Computed values

| compound | system | method | remark | result |
|---|---|---|---|---|
| Si dangling bond backed by two Si and one Ge near the SiO2/Si0.5Ge0.5(001) interface, with the Si0.5Ge0.5 strained to Si | 0.8 Å into the Si0.5Ge0.5 from interface 2, total charge 0, reaction: Si• + H2O → Si-OH + H | HISS | one path at one site in one model; the bonds that change differ from those named; the released atom ends up bonded, not free; an end point may not be fully relaxed; not checked against measurements | energy of the initial state relative to the neutral dangling bond alone and H2O in the gas 0.28 eV; energy of the transition state relative to the neutral dangling bond alone and H2O in the gas 1.50 eV; energy of the final state relative to the neutral dangling bond alone and H2O in the gas -0.18 eV |
| a Ge dangling bond (backed by three Ge) near the interface of Al2O3 on Ge(001) | 0.6 Å into the Ge from interface 2, the lower (001) face of Ge against Al2O3, total charge 0, reaction: Ge• + H2O → Ge-OH + H | HSE06 | one path at one site in one model; the bonds that change differ from those named; the released atom ends up bonded, not free; not checked against measurements | energy of the initial state relative to the neutral dangling bond alone and H2O in the gas -0.25 eV; energy of the transition state relative to the neutral dangling bond alone and H2O in the gas -0.22 eV |